DFT results

| compound | case | functional | remark | energy relative to the bulk rutile (P42/mnm) phase without strain [meV per cation] | energy of the equally strained crystal that it was cut from relative to the bulk rutile (P42/mnm) phase without strain [meV per cation] |
|---|---|---|---|---|---|
| unsupported (110) slab of rutile TiO2 (space group P42/mnm) containing 4 cation layers | uncapped, biaxial strain: +2% | HSE06 on r²SCAN+rVV10 geometries | not checked against measurements; these methods wrongly put other TiO2 phases below rutile | 208.4 | 56.5 |